Q: What does r²SCAN give for K3YTe2O9 (space group P63/mmc, #194)?
A: The minimum tellurium–oxygen bond distance d_min is 1.87 angstrom, the minimum yttrium–oxygen bond distance d_min is 2.23 angstrom and the minimum potassium–oxygen bond distance d_min is 2.89 angstrom.

Q: What does r²SCAN give for Sc3ZnAl3Si2 (space group P-62m, #189)?
A: The minimum aluminum–silicon bond distance d_min is 2.57 angstrom, the minimum zinc–aluminum bond distance d_min is 2.59 angstrom and the minimum scandium–zinc bond distance d_min is 2.71 angstrom.

Q: What does r²SCAN give for Co3NiAs4 (space group Pm, #6)?
A: The minimum cobalt–arsenic bond distance d_min is 2.30 angstrom and the minimum nickel–arsenic bond distance d_min is 2.35 angstrom.

Task: estimate the r2SCAN+rVV10 result for Ca2AcUS6 (space group R3).
Answer: minimum uranium–sulfur bond distance d_min 2.63 angstrom, minimum calcium–sulfur bond distance d_min 2.75 angstrom and minimum actinium–sulfur bond distance d_min 2.90 angstrom

Task: estimate the r2SCAN+rVV10 result for BaTeSe3 (space group P21/c, #14).
Answer: shortest Se–Se bond length 2.40 angstrom, minimum tellurium–selenium bond distance d_min 2.58 angstrom and minimum barium–selenium bond distance d_min 3.29 angstrom

Task: estimate the r²SCAN result for Y3Co2Ni (space group P4/mmm, #123).
Answer: minimum yttrium–cobalt bond distance d_min 2.90 angstrom and minimum yttrium–nickel bond distance d_min 2.93 angstrom

Q: What does r²SCAN give for ZrFeCoP2 (space group I-4m2, #119)?
A: The minimum cobalt–phosphorus bond distance d_min is 2.19 angstrom, the minimum iron–phosphorus bond distance d_min is 2.19 angstrom and the minimum zirconium–phosphorus bond distance d_min is 2.89 angstrom.

Q: What does r²SCAN give for Mg4ZrZn5 (space group P4/mmm, #123)?
A: The minimum magnesium–zinc bond distance d_min is 2.80 angstrom and the minimum zirconium–zinc bond distance d_min is 2.90 angstrom.

Task: estimate the r²SCAN result for CuCrTiS4 (space group P2/m, #10).
Answer: minimum titanium–sulfur bond distance d_min 2.37 angstrom, minimum copper–sulfur bond distance d_min 2.39 angstrom and minimum chromium–sulfur bond distance d_min 2.40 angstrom

Q: What does r2SCAN+U give for MgNiRhO4 (space group Imma)?
A: The minimum magnesium–oxygen bond distance d_min is 1.98 angstrom, the minimum rhodium–oxygen bond distance d_min is 1.98 angstrom and the minimum nickel–oxygen bond distance d_min is 2.02 angstrom.

Task: estimate the r2SCAN+rVV10 result for NpBr4 (space group P2/c, #13).
Answer: minimum neptunium–bromine bond distance d_min 2.64 angstrom

Task: estimate the r²SCAN result for BaPt2Al5 (space group Immm).
Answer: minimum platinum–aluminum bond distance d_min 2.38 angstrom and minimum barium–platinum bond distance d_min 3.52 angstrom

Task: estimate the r2SCAN+U result for Na3Tl2NiO6 (space group C2/m).
Answer: minimum nickel–oxygen bond distance d_min 1.90 angstrom, minimum thallium–oxygen bond distance d_min 2.25 angstrom and minimum sodium–oxygen bond distance d_min 2.34 angstrom

Q: What does r²SCAN give for ZrCo4Rh (space group F-43m, #216)?
A: The shortest Co–Co bond length is 2.39 angstrom, the minimum cobalt–rhodium bond distance d_min is 2.81 angstrom and the minimum zirconium–cobalt bond distance d_min is 2.81 angstrom.

Task: estimate the r²SCAN result for Pd4InSb (space group Pnma, #62).
Answer: minimum palladium–indium bond distance d_min 2.64 angstrom and minimum palladium–antimony bond distance d_min 2.64 angstrom

Q: What does r2SCAN+U give for Zn2Ni3SbO8 (space group R-3m, #166)?
A: The minimum zinc–oxygen bond distance d_min is 1.96 angstrom, the minimum nickel–oxygen bond distance d_min is 1.98 angstrom and the minimum antimony–oxygen bond distance d_min is 1.99 angstrom.

Q: What does r2SCAN+rVV10 give for C11H20Cl2GeN2 (space group Cc)?
A: The minimum hydrogen–carbon bond distance d_min is 1.09 angstrom, the minimum nitrogen–carbon bond distance d_min is 1.35 angstrom, the shortest C–C bond length is 1.37 angstrom, the minimum germanium–carbon bond distance d_min is 2.09 angstrom and the minimum germanium–chlorine bond distance d_min is 2.31 angstrom.

Task: estimate the r2SCAN+rVV10 result for Pr7C3I10 (space group P-1, #2).
Answer: shortest C–C bond length 1.39 angstrom, minimum praseodymium–carbon bond distance d_min 2.32 angstrom and minimum praseodymium–iodine bond distance d_min 3.13 angstrom

Task: estimate the r²SCAN result for SiP2O7 (space group Pa-3, #205).
Answer: minimum phosphorus–oxygen bond distance d_min 1.50 angstrom and minimum silicon–oxygen bond distance d_min 1.75 angstrom

Q: What does r²SCAN give for La2AuZn4Ge3 (space group P-4m2)?
A: The minimum zinc–germanium bond distance d_min is 2.46 angstrom, the minimum gold–zinc bond distance d_min is 2.57 angstrom and the minimum lanthanum–germanium bond distance d_min is 3.30 angstrom.

Task: estimate the r²SCAN result for Zr3NiIr2Zn3 (space group P-62m, #189).
Answer: minimum nickel–zinc bond distance d_min 2.45 angstrom, minimum iridium–zinc bond distance d_min 2.71 angstrom and minimum zirconium–iridium bond distance d_min 2.75 angstrom

Q: What does r²SCAN give for CuMg14AlO16 (space group Pmmm, #47)?
A: The minimum aluminum–oxygen bond distance d_min is 1.83 angstrom, the minimum magnesium–oxygen bond distance d_min is 2.00 angstrom and the minimum copper–oxygen bond distance d_min is 2.09 angstrom.

Task: estimate the r²SCAN result for Sc4PdIn3 (space group P4/mmm, #123).
Answer: minimum scandium–palladium bond distance d_min 2.83 angstrom and minimum scandium–indium bond distance d_min 3.13 angstrom

Q: What does r2SCAN+rVV10 give for Ba6BiPo2I3 (space group C2/m, #12)?
A: The minimum barium–bismuth bond distance d_min is 3.43 angstrom, the minimum barium–polonium bond distance d_min is 3.50 angstrom and the minimum barium–iodine bond distance d_min is 3.58 angstrom.

Q: What does r2SCAN+rVV10 give for WMo3Te2Se4S2 (space group P3m1, #156)?
A: The minimum molybdenum–sulfur bond distance d_min is 2.44 angstrom, the minimum molybdenum–selenium bond distance d_min is 2.53 angstrom and the minimum tungsten–tellurium bond distance d_min is 2.69 angstrom.

Task: estimate the r2SCAN+rVV10 result for C28H22Cl2CuN6O2S2 (space group P-1, #2).
Answer: minimum copper–chlorine bond distance d_min 2.28 angstrom

Q: What does r²SCAN give for Rb2BaAcF8 (space group I-4m2, #119)?
A: The minimum actinium–fluorine bond distance d_min is 2.51 angstrom, the minimum barium–fluorine bond distance d_min is 2.67 angstrom and the minimum rubidium–fluorine bond distance d_min is 2.85 angstrom.

Q: What does r²SCAN give for MnZn6 (space group Fm-3m, #225)?
A: The minimum manganese–zinc bond distance d_min is 2.65 angstrom.

Task: estimate the r2SCAN+U+rVV10 result for SrCo2Br6 (space group C2/c, #15).
Answer: minimum cobalt–bromine bond distance d_min 2.37 angstrom and minimum strontium–bromine bond distance d_min 3.02 angstrom

Q: What does r2SCAN+rVV10 give for La4GaPS2 (space group P2/m, #10)?
A: The minimum lanthanum–sulfur bond distance d_min is 2.97 angstrom, the minimum lanthanum–phosphorus bond distance d_min is 2.99 angstrom and the minimum lanthanum–gallium bond distance d_min is 3.03 angstrom.

Task: estimate the r2SCAN+rVV10 result for Sr3RhP2 (space group Pnma, #62).
Answer: minimum rhodium–phosphorus bond distance d_min 2.45 angstrom, minimum strontium–rhodium bond distance d_min 3.01 angstrom and minimum strontium–phosphorus bond distance d_min 3.05 angstrom

Q: What does r²SCAN give for NdScGe (space group I4/mmm)?
A: The minimum scandium–germanium bond distance d_min is 2.91 angstrom and the minimum neodymium–germanium bond distance d_min is 3.18 angstrom.